cyclo[C(CH2CH2)CH(O)CHCHCHCH]* on Ru(10-15) | optB88-vdW//rev-vdW-DF2 (remark: the same calculation in rev-vdW-DF2 missed its lab check) | formation energy (against CH4(g), H2O(g) and H2(g)): 5.77 eV
CHCHCHCHCHO/Rh(111) adsorption system | optB88-vdW//rev-vdW-DF2 (remark: the same calculation in rev-vdW-DF2 missed its lab check) | formation energy (against CH4(g), H2O(g) and H2(g)): 4.46 eV
COH/Mo(110) adsorption system | rev-vdW-DF2 (remark: this method missed its lab check) | formation energy (against CH4(g), H2O(g) and H2(g)): 0.91 eV
F occupying the oxygen site in a-InGaZnO4 cooled from the melt at 3 K/ps, host O site with Ga/Zn/Zn/In neighbours originally at 1.90/1.92/2.01/2.30 Å, E_F at CB minimum, w.r.t. ½F2 and ½O2 | HSE06 (remark: a learned potential made the glass; not checked against measurements; one site in one model; a lower form of another sort isn't counted) | formation energy (charge -1): 1.80 eV